DFT results

- Heusler Co2NbAl (Fm-3m): r²SCAN interband part of Im ε(ω) at a photon energy of 0.5 eV 16, interband part of Im ε(ω) at a photon energy of 0.75 eV 16, interband part of Im ε(ω) at a photon energy of 1 eV 15, interband part of Im ε(ω) at a photon energy of 1.25 eV 13, interband part of Im ε(ω) at a photon energy of 1.5 eV 10, interband part of Im ε(ω) at a photon energy of 2 eV 14
- InZn3Ca2 (Fmmm): r²SCAN interband part of Im ε(ω) at a photon energy of 3 eV 5.3, interband part of Im ε(ω) at a photon energy of 5 eV 4.9
- AuSrBa (I4mm): r2SCAN+rVV10 interband part of Im ε(ω) at a photon energy of 0.5 eV 16, interband part of Im ε(ω) at a photon energy of 0.75 eV 21, interband part of Im ε(ω) at a photon energy of 1 eV 22, interband part of Im ε(ω) at a photon energy of 1.25 eV 24, interband part of Im ε(ω) at a photon energy of 1.5 eV 18, interband part of Im ε(ω) at a photon energy of 2 eV 9.1
- Ba2Mg2Zn15 (R-3m): r²SCAN interband part of Im ε(ω) at a photon energy of 3 eV 9.6, interband part of Im ε(ω) at a photon energy of 5 eV 3.4
- In5Pd6Ba3 (Immm): r²SCAN interband part of Im ε(ω) at a photon energy of 3 eV 9.9, interband part of Im ε(ω) at a photon energy of 5 eV 4.0
- SnLa4SbSe2 (P2/m): r2SCAN+rVV10 interband part of Im ε(ω) at a photon energy of 3 eV 8.0, interband part of Im ε(ω) at a photon energy of 5 eV 7.8
- PtRhLa4 (P21/m): r²SCAN interband part of Im ε(ω) at a photon energy of 3 eV 10, interband part of Im ε(ω) at a photon energy of 5 eV 8.1
- Na2AsS2 (C2/m): r²SCAN interband part of Im ε(ω) at a photon energy of 0.5 eV 1.5, interband part of Im ε(ω) at a photon energy of 0.75 eV 0.29, interband part of Im ε(ω) at a photon energy of 1 eV 0.12, interband part of Im ε(ω) at a photon energy of 1.25 eV 0.07, interband part of Im ε(ω) at a photon energy of 1.5 eV 0.08, interband part of Im ε(ω) at a photon energy of 2 eV 0.25
- Ag3IrSc4 (P4/mmm): r²SCAN interband part of Im ε(ω) at a photon energy of 0.5 eV 43, interband part of Im ε(ω) at a photon energy of 0.75 eV 18, interband part of Im ε(ω) at a photon energy of 1 eV 12, interband part of Im ε(ω) at a photon energy of 1.25 eV 8.9, interband part of Im ε(ω) at a photon energy of 1.5 eV 8.0, interband part of Im ε(ω) at a photon energy of 2 eV 6.7
- AlGaRh4Ni2 (P4/mmm): r²SCAN interband part of Im ε(ω) at a photon energy of 0.5 eV 9.1, interband part of Im ε(ω) at a photon energy of 0.75 eV 9.3, interband part of Im ε(ω) at a photon energy of 1 eV 25, interband part of Im ε(ω) at a photon energy of 1.25 eV 43, interband part of Im ε(ω) at a photon energy of 1.5 eV 41, interband part of Im ε(ω) at a photon energy of 2 eV 36
- Pt6Cu5Sn (Cmmm): r²SCAN interband part of Im ε(ω) at a photon energy of 0.5 eV 45, interband part of Im ε(ω) at a photon energy of 0.75 eV 34, interband part of Im ε(ω) at a photon energy of 1 eV 26, interband part of Im ε(ω) at a photon energy of 1.25 eV 21, interband part of Im ε(ω) at a photon energy of 1.5 eV 19, interband part of Im ε(ω) at a photon energy of 2 eV 18
- In2Sc6C (Fm-3m): r²SCAN interband part of Im ε(ω) at a photon energy of 0.5 eV 54, interband part of Im ε(ω) at a photon energy of 0.75 eV 22, interband part of Im ε(ω) at a photon energy of 1 eV 14, interband part of Im ε(ω) at a photon energy of 1.25 eV 20, interband part of Im ε(ω) at a photon energy of 1.5 eV 24, interband part of Im ε(ω) at a photon energy of 2 eV 15
- BaRhPdAl5 (Imm2): r²SCAN interband part of Im ε(ω) at a photon energy of 0.5 eV 60, interband part of Im ε(ω) at a photon energy of 0.75 eV 40, interband part of Im ε(ω) at a photon energy of 1 eV 38, interband part of Im ε(ω) at a photon energy of 1.25 eV 25, interband part of Im ε(ω) at a photon energy of 1.5 eV 21, interband part of Im ε(ω) at a photon energy of 2 eV 12
- Zn6AuPt (C2/m): r²SCAN interband part of Im ε(ω) at a photon energy of 3 eV 13, interband part of Im ε(ω) at a photon energy of 5 eV 5.2
- NbTiAs (Pnma): r²SCAN interband part of Im ε(ω) at a photon energy of 0.5 eV 63, interband part of Im ε(ω) at a photon energy of 0.75 eV 44, interband part of Im ε(ω) at a photon energy of 1 eV 35, interband part of Im ε(ω) at a photon energy of 1.25 eV 28, interband part of Im ε(ω) at a photon energy of 1.5 eV 29, interband part of Im ε(ω) at a photon energy of 2 eV 25
- PtTa4C2 (Cmcm): r²SCAN interband part of Im ε(ω) at a photon energy of 3 eV 13, interband part of Im ε(ω) at a photon energy of 5 eV 12
- Ir6LaSi4 (P-6m2): r²SCAN interband part of Im ε(ω) at a photon energy of 3 eV 18, interband part of Im ε(ω) at a photon energy of 5 eV 11
- Y4CPSe2 (P2/m): r²SCAN interband part of Im ε(ω) at a photon energy of 3 eV 5.0, interband part of Im ε(ω) at a photon energy of 5 eV 8.0
- 2H-niobium diselenide: r2SCAN+rVV10 interband part of Im ε(ω) at a photon energy of 0.5 eV 0.03, interband part of Im ε(ω) at a photon energy of 0.75 eV 0.02, interband part of Im ε(ω) at a photon energy of 1 eV 1.8, interband part of Im ε(ω) at a photon energy of 1.25 eV 6.0, interband part of Im ε(ω) at a photon energy of 1.5 eV 7.0, interband part of Im ε(ω) at a photon energy of 2 eV 5.2
- MgRh4B4 (P42/nmc): r²SCAN interband part of Im ε(ω) at a photon energy of 3 eV 16, interband part of Im ε(ω) at a photon energy of 5 eV 7.0
- Al2PdCr (P4/mmm): r²SCAN interband part of Im ε(ω) at a photon energy of 0.5 eV 14, interband part of Im ε(ω) at a photon energy of 0.75 eV 15, interband part of Im ε(ω) at a photon energy of 1 eV 15, interband part of Im ε(ω) at a photon energy of 1.25 eV 15, interband part of Im ε(ω) at a photon energy of 1.5 eV 19, interband part of Im ε(ω) at a photon energy of 2 eV 17
- Pd2CaAs2 (I4/mmm): r²SCAN interband part of Im ε(ω) at a photon energy of 3 eV 10, interband part of Im ε(ω) at a photon energy of 5 eV 6.2
- Zn13Au3 (Amm2): r²SCAN interband part of Im ε(ω) at a photon energy of 0.5 eV 220, interband part of Im ε(ω) at a photon energy of 0.75 eV 116, interband part of Im ε(ω) at a photon energy of 1 eV 61, interband part of Im ε(ω) at a photon energy of 1.25 eV 39, interband part of Im ε(ω) at a photon energy of 1.5 eV 27, interband part of Im ε(ω) at a photon energy of 2 eV 14
- Al16Ir3Sc4 (P4/mmm): r²SCAN interband part of Im ε(ω) at a photon energy of 3 eV 16, interband part of Im ε(ω) at a photon energy of 5 eV 9.9
- Pd8AlSi2 (C2/m): r²SCAN interband part of Im ε(ω) at a photon energy of 0.5 eV 70, interband part of Im ε(ω) at a photon energy of 0.75 eV 44, interband part of Im ε(ω) at a photon energy of 1 eV 23, interband part of Im ε(ω) at a photon energy of 1.25 eV 18, interband part of Im ε(ω) at a photon energy of 1.5 eV 17, interband part of Im ε(ω) at a photon energy of 2 eV 17
- Ti2ScSr3O9 (P-3m1): r²SCAN interband part of Im ε(ω) at a photon energy of 0.5 eV 3.9, interband part of Im ε(ω) at a photon energy of 0.75 eV 1.1, interband part of Im ε(ω) at a photon energy of 1 eV 0.41, interband part of Im ε(ω) at a photon energy of 1.25 eV 0.11, interband part of Im ε(ω) at a photon energy of 1.5 eV 0.02, interband part of Im ε(ω) at a photon energy of 2 eV 0.01
- Ni6FeAs (P4/mmm): r²SCAN interband part of Im ε(ω) at a photon energy of 3 eV 12, interband part of Im ε(ω) at a photon energy of 5 eV 6.5
- SrAgAu2In (I-4m2): r²SCAN interband part of Im ε(ω) at a photon energy of 0.5 eV 68, interband part of Im ε(ω) at a photon energy of 0.75 eV 50, interband part of Im ε(ω) at a photon energy of 1 eV 33, interband part of Im ε(ω) at a photon energy of 1.25 eV 21, interband part of Im ε(ω) at a photon energy of 1.5 eV 20, interband part of Im ε(ω) at a photon energy of 2 eV 9.8
- AgCoZr4 (P4/mcc): r²SCAN interband part of Im ε(ω) at a photon energy of 0.5 eV 132, interband part of Im ε(ω) at a photon energy of 0.75 eV 72, interband part of Im ε(ω) at a photon energy of 1 eV 46, interband part of Im ε(ω) at a photon energy of 1.25 eV 42, interband part of Im ε(ω) at a photon energy of 1.5 eV 30, interband part of Im ε(ω) at a photon energy of 2 eV 18
- Bi4Rh2Ba3 (C2/m): r2SCAN+rVV10 interband part of Im ε(ω) at a photon energy of 3 eV 10, interband part of Im ε(ω) at a photon energy of 5 eV 7.0
- B11 AgTi: r²SCAN interband part of Im ε(ω) at a photon energy of 0.5 eV 16, interband part of Im ε(ω) at a photon energy of 0.75 eV 22, interband part of Im ε(ω) at a photon energy of 1 eV 30, interband part of Im ε(ω) at a photon energy of 1.25 eV 36, interband part of Im ε(ω) at a photon energy of 1.5 eV 37, interband part of Im ε(ω) at a photon energy of 2 eV 29
- Pt4ScYSi2 (Amm2): r²SCAN interband part of Im ε(ω) at a photon energy of 0.5 eV 16, interband part of Im ε(ω) at a photon energy of 0.75 eV 14, interband part of Im ε(ω) at a photon energy of 1 eV 12, interband part of Im ε(ω) at a photon energy of 1.25 eV 16, interband part of Im ε(ω) at a photon energy of 1.5 eV 17, interband part of Im ε(ω) at a photon energy of 2 eV 19